First-principles data

Within DD-RSH-CAM, platinum replacing tungsten (Pt(W)) in 2H-tungsten diselenide is found to have a nearest-neighbor Pt-Se distance (charge state -2) of 2.41 Å and a Pt displacement from the ideal lattice site, charge state -2 of 0.72 Å.